Task: estimate the r²SCAN + T-matrix and Boltzmann transport result for O-site As (As_{O}) in ZnInGaO4 (R3m) (ordered model, (1 Ga + 3 Zn)-coordinated O site, neutral, 1 unpaired electron, 1e20 defects/cm³) (remark: this method missed its lab check; leaves out scattering by the defect's spin or reorientation; the real, disordered material conducts heat much less well).
Answer: average inverse phonon lifetime due to defects at 0.5 THz 0.24 ns⁻¹, average inverse phonon lifetime due to defects at 1 THz 7.0 ns⁻¹, average inverse phonon lifetime due to defects at 1.5 THz 130 ns⁻¹, average inverse phonon lifetime due to defects at 2 THz 200 ns⁻¹, average inverse phonon lifetime due to defects at 3 THz 95 ns⁻¹ and average inverse phonon lifetime due to defects at 4 THz 88 ns⁻¹

Task: estimate the HSE06 (partly with r²SCAN force constants) + T-matrix and Boltzmann transport result for Cd on Ga's site in beta-Ga2O3 (C2/m) (octahedral Ga site, charge -1, no free-carrier scattering, 1e20 defects/cm³) (remark: the same calculation in r2SCAN missed its lab check on dopants that give free carriers; the defect's scattering is probably a little low).
Answer: average inverse phonon lifetime due to defects at 1.5 THz 1.7 ns⁻¹, average inverse phonon lifetime due to defects at 2 THz 12 ns⁻¹, average inverse phonon lifetime due to defects at 3 THz 68 ns⁻¹, average inverse phonon lifetime due to defects at 4 THz 75 ns⁻¹ and average inverse phonon lifetime due to defects at 6 THz 63 ns⁻¹